Crystal & Case & Theory & Remark & Shortest Cl-Hf bond length between adsorbate and surface [Å] & Shortest Mo-O bond length between adsorbate and surface [Å] & O-H(surf)···Cl hydrogen bond length (shortest, H···Cl) [Å] & Maximum adsorption-induced Mo–Cl bond length change [Å] & Maximum adsorption-induced Mo–O bond length change [Å] \\
\hline
amorphous HfO2 bearing 6.7 OH per nm², with adsorbed MoOCl4 & adsorbed as the whole molecule, 0.84 per square nanometre & r2SCAN+rVV10 & one small patch, and a learned potential made the glass; at best metastable, as a reacted form is lower in r2SCAN+rVV10; a bond of the surface opens & 2.86 & 1.84 & 1.96 & 0.328 & 0.027 \\